- CaPtTeO6 (P312), electrons: r²SCAN with spin–orbit coupling Seebeck coefficient at 300 K (doping 1e+18 per cm³) -647 μV/K, Seebeck coefficient at 300 K (doping 1e+19 per cm³) -450 μV/K, Seebeck coefficient at 300 K (doping 1e+20 per cm³) -260 μV/K, Seebeck coefficient at 300 K (doping 1e+21 per cm³) -118 μV/K
- InSbSe4 (P2/m), holes: r²SCAN with spin–orbit coupling (remark: The undoped crystal's own electrons and holes change the coefficient by 10 μV/K or more up to 10²⁰ per cm³ at 300 K, up to 10²¹ at 600 K and up to 10²¹ at 900 K, and the second set's often at heavier doping and lower temperature too. Those values, of which some even have their sign reversed, hang on the overlap, and on giving electrons and holes the same relaxation time. r2SCAN can close a real gap. HSE06 gives these bands a gap of 0.11 eV) Seebeck coefficient at 300 K (doping 1e+18 per cm³) 8 μV/K, Seebeck coefficient at 300 K (doping 1e+19 per cm³) 9 μV/K, Seebeck coefficient at 300 K (doping 1e+20 per cm³) 17 μV/K, Seebeck coefficient at 300 K (doping 1e+21 per cm³) 49 μV/K
- C16H12Ag2N8 (P-1), holes: HSE06 with spin–orbit coupling Seebeck coefficient at 300 K (doping 1e+18 per cm³) 590 μV/K, Seebeck coefficient at 300 K (doping 1e+19 per cm³) 393 μV/K, Seebeck coefficient at 300 K (doping 1e+20 per cm³) 206 μV/K, Seebeck coefficient at 300 K (doping 1e+21 per cm³) 64 μV/K
- Y2SiO5 (P21/c), holes: r²SCAN with spin–orbit coupling Seebeck coefficient at 300 K (doping 1e+18 per cm³) 708 μV/K, Seebeck coefficient at 300 K (doping 1e+19 per cm³) 510 μV/K, Seebeck coefficient at 300 K (doping 1e+20 per cm³) 311 μV/K, Seebeck coefficient at 300 K (doping 1e+21 per cm³) 113 μV/K